Simulation summary

At the r2SCAN+D4 level, gallium aluminum telluride (GaAl$_{2}$Te$_{3}$) [C2/m] shows a G of 13 GPa and an E of 31 GPa. At the r2SCAN+rVV10 level, RhPBr2 [P3m1] shows a lattice thermal conductivity along the most conductive direction at room temperature (BTE, r2SCAN) of 16.83 W/(m K). At the r2SCAN level, NaGdTi2O6 (sodium gadolinium titanium oxide) [Pmn2_1] (remark: the magnetic order is undecided) shows a max. atomic moment of 6.87 μ_B, a magnetization of 0.73 T and a min(E$_{non}$-FM) − E$_{FM}$ of 0.0 meV per magnetic atom. At the r2SCAN level, the Li-Ca-Cd compound Li$_{8}$CaCd$_{4}$ [I4/mmm] shows a phonon-limited resistivity at room temperature along the most conductive direction (r2SCAN, with any spin-orbit correction) of 11.38 uOhm cm.